First-principles data

At the r2SCAN+D3(BJ) level, 1T-zirconium ditelluride shows a mean density of states in a window of roughly ±0.4 eV centred on E_F of 0.259 states/eV per atom.
According to MS-PBEl, D022 niobium trialuminide has a volume per atom of 15.9 A^3/atom.